Computed values

Calculations on Sc2RhZn (Fm-3m) with BLYP (remark: doubtful: it includes the strain energy of another functional's geometry) yield a formation energy of -0.7 eV per atom. With Tersoff (force field), we obtain for Ge$_3$Si$_7$ (R3m, no. 160) (+1.5% (0001) biaxial strain) an energy relative to the unstrained cell of 5.861 meV/atom and a mean in-plane stress, positive in tension of 2.956 GPa. With MS1, we obtain for CsLiHgSe$_2$ (I$\bar{4}$m2, no. 119) an electron effective mass of 0.19 electron masses. Calculations on YCr2GeSi (I4mm) with PBEsol+DMFT (remark: not the ground state) yield a largest lasting moment of a d shell in the paramagnet of 1.229 μB, a largest instantaneous moment of a d shell of 2.328 μB and a mass enhancement of the quasiparticles of 2.363. Calculations on ZrW$_2$Mo$_2$C$_5$ (P3m1, no. 156) with MACE-MPA-0 (machine-learned potential) yield a volume of 11 Å³ per atom. Calculations on TaAlCo$_4$ (F$\bar{4}$3m, no. 216) with PET-OMat-S (machine-learned potential) yield a volume of 12 Å³ per atom. With HSE06, we obtain for Mo$_2$Sn$_3$Ge (Fmm2, no. 42) a calculated band gap of 0.0 eV. With PET-MAD-S 1.6 (machine-learned potential), we obtain for Cs$_2$SrF$_4$ (I4/mmm, no. 139) (under an applied pressure of 2 GPa) a volume of 23 Å³ per atom.